Calculations on Ba4CuZn3 (space group Pmm2) with r2SCAN yield a DOS at the Fermi level of 1.03 per eV per atom. With r2SCAN, we obtain for HfMnSi2 (space group Pbam) a DOS at the Fermi level of 0.23 per eV per atom.